First-principles data

Task: estimate the SevenNet-0+D3(BJ) (machine-learned potential) result for Na4Li2CdCl8 (I4/mmm) (remark: doubtful: the cell and its end members may not have kept one structure).
Answer: ΔH_mix relative to Na6CdCl8 (Fm-3m) and Li6CdCl8 (Fm-3m) 24.10 meV atom⁻¹